{"compound": "hexagonal Y5NiPb3", "space_group": "P63/mcm, No. 193", "system": "Ni-site Co, 1 in 4", "method": "DFT-r2SCAN", "near-Fermi-level density of states (DOS, window half-width ≈ 0.4 eV) [states/eV per atom]": 0.631}
{"compound": "(001) orthorhombic Ti3W surface", "space_group": "Cmcm, No. 63", "system": "4.4 Å film", "method": "DFT-r2SCAN", "⟨dNN⟩ [Å]": 2.520, "z_max − z_min of the slab's atomic positions [Å]": 2.350, "separation of the closest pair of atoms [Å]": 2.507}
{"compound": "monoclinic Sn3Ge8Si3", "space_group": "Cm, No. 8", "system": "Ge-site Al (site 5 of 8), 1 in 16", "method": "PET-MAD-S 1.6 (machine-learned potential)", "energy of substitution [eV]": -0.04}
{"compound": "triclinic K3BiO4", "space_group": "P-1, No. 2", "method": "DFT-HSE06", "theoretical energy gap [eV]": 2.90}
{"compound": "tetragonal LiHg2AlSe4", "space_group": "I-4, No. 82", "system": "neutral Hg-on-Li antisite, 40-atom cell, from the pure elements", "method": "PET-OMat-S+D3(BJ) (machine-learned potential)", "E_f [eV]": 2.19}
{"compound": "PbAt2", "space_group": "P63mc", "method": "rVV10", "mean atomic volume [Å3/atom]": 45.2}
{"compound": "rhombohedral Fe6Co", "space_group": "R-3m, No. 166", "system": "neutral Fe vacancy (next to 3 Co and 5 Fe), 28-atom cell", "method": "HSE03", "near-Fermi-level density of states (DOS, window half-width ≈ 0.4 eV) [states/eV per atom]": 0.476, "electron spin polarization in an energy window around EF [%]": -54.20, "net spin magnetisation per cell [Bohr magnetons]": 71.48, "max. atomic spin moment ms [Bohr magnetons]": 3.076}
{"compound": "monoclinic ZrAg5", "space_group": "C2/m, No. 12", "method": "DFT-PBEsol", "bulk modulus [GPa]": 119}